Computed values

[DFT-HSE06] LaHf3N4 (space group P63/mmc): computed bandgap = 0.00 eV
[DFT-r2SCAN] NbO (space group Pm-3m), (100) surface, slab: large: r2SCAN-calculated fluorine adsorption energy ΔE_F = -2.38 eV
[DFT-r2SCAN] Al5Mo7N14 (space group Cmcm): total magnetic moment per atom = 0.00 Bohr magnetons per atom
[r2SCAN+rVV10] NaBiSe2 (space group Fd-3m): enthalpy of formation = -0.86 eV/atom
[r2SCAN+U] Li4Mg2Mn2Sc3AlO12 (space group C2): modulus of rigidity = 94 GPa, Young's modulus E = 233 GPa
[r2SCAN+rVV10] MgIn2SnAs4 (space group I-4): volume per atom = 27.7 Å^3/atom
[DFT-r2SCAN] CsGaSe2-mC64 (space group C2/c): enthalpy of formation = -1.18 eV/atom
[r2SCAN+rVV10] K4Na4Tl3InAl4F24 (space group P-42m), (001) slab (remark: from the mean of two faces 0.4 eV apart; about 0.9 eV less on a face of like energy): electron affinity χ from a semilocal functional = 1.39 eV, semilocal ionization energy = 5.76 eV
[r2SCAN+D4] GaSeBr (space group P3m1): enthalpy of formation = -0.82 eV/atom
[DFT-r2SCAN] Zr21Si6C6N22 (space group P-3m1), isolated Cu solute atom: enthalpy of dissolution per Cu atom = 2.74 eV, enthalpy of solution of Cu at saturation = 2.93 eV, volume change per Cu solute atom = 10.2 Å^3, enthalpy of solution at saturation relative to that from the pure element = 0.19 eV
[DFT-r2SCAN] Ga2Si2O7 (space group P-1): volume per atom = 11.0 Å^3/atom
[DFT-HSE06] H2Si2O3 (space group R3m): computed smallest direct gap = 8.18 eV
[r2SCAN+U] Cu3Sc2IrO6 (space group C2/m): volume per atom = 12.3 Å^3/atom
[DFT-r2SCAN] Y2PdSn6 (space group Cmmm): total magnetic moment per atom = 0.00 Bohr magnetons per atom
[DFT-PBEsol] ordered Ti3In0.5Ga0.5 (space group Pm-3), (210) slab: workfunction = 3.95 eV
[DFT-HSE06] AgAl5S8 (space group P4332): total magnetic moment per atom = 0.00 Bohr magnetons per atom
[r2SCAN+rVV10] rock-salt YN (space group Fm-3m): total magnetic moment per atom = 0.00 Bohr magnetons per atom
[r2SCAN+U] Na2Cu(SO4)2 (space group C2/m): ρ = 2.97 g/cc, energy relative to competing phases = 18 meV/atom
[DFT-r2SCAN] Y2Ru3Ir (space group R-3m), (01-15) slab: specific surface energy = 2.05 J m⁻²
[DFT-r2SCAN] MgNi12Si12 (space group Pmmm), no spin: ρ = 5.81 g/cc, cohesion energy = 4.96 eV/atom, Fermi-level density of states = 0.254 per eV per atom
[DFT-r2SCAN] HfMnIr2 (space group Fm-3m), elements: metals: lowest E_f (antisite pair) = 0.62 eV
[DFT-r2SCAN] Mg2InN (space group P63/mmc), neutral vacancy on the In sublattice (VIn): M_tot(with vacancy) − M_tot(pristine) = 0.00 μ_B
[r2SCAN+rVV10] Sr2XeF8 (space group P4/mnc): ρ = 4.14 g/cc, cohesion energy = 3.40 eV/atom
[DFT-r2SCAN] Ni25Si9 (space group P-3): total magnetic moment per atom = 0.00 Bohr magnetons per atom
[DFT-r2SCAN] NaNd3SiS7 (space group P63): ε∞ (r2SCAN) = 6.24
[DFT-r2SCAN] BiCdO2I (space group Cmcm): total magnetic moment per atom = 0.00 Bohr magnetons per atom
[r2SCAN+rVV10] Ge2SiO6 (space group P42/mnm): enthalpy of formation = -2.24 eV/atom
[DFT-r2SCAN] MgRu30Zn4Si (space group P-1), (001) slab, slab: large: ΔE_ads(OH) at the r²SCAN level = -1.15 eV
[r2SCAN+rVV10] NaYTe2 (space group R-3m): volume per atom = 31.3 Å^3/atom
[r2SCAN+rVV10] NbAs (space group I41md), (103) slab: specific surface energy = 2.24 J m⁻²
[the study of adsorption in HSE06+D4 (starting from r2SCAN's structures)] Ni5Sb4O15 (space group P-3), (0001) surface, slab: large: OH adsorption energy (HSE06+D4) = 1.35 eV
[DFT-r2SCAN] Zr2CrAl3 (space group R-3m), (01-12) surface: specific surface energy = 1.95 J m⁻²